Simulation summary

formula; case; functional; remark; result
carbon interstitial in the subsurface region of Ti(0001); most stable subsurface site within 2.15 Å of the surface, 1.9 C per nm²; rev-vdW-DF2; "this method missed its lab check on pure metals; magnetic, but relaxed without spin"; "absorption energy (C taken from gaseous CH4 minus 2 H2, negative if exothermic) -0.34 eV; energy relative to C on the surface -0.73 eV"
subsurface Cl_i in NbSi₂(101̄2) (Si termination); most stable subsurface site within 2.15 Å of the surface, 1.0 Cl per nm²; r2SCAN+rVV10 on rescaled rev-vdW-DF2 geometries; "the same calculation in rev-vdW-DF2 missed its lab check on pure metals; a host atom moved far off its site; metastable, as a structure with a displaced host atom lies over 1 eV lower"; absorption energy (Cl taken from gaseous HCl minus ½ H2, negative if exothermic) 5.58 eV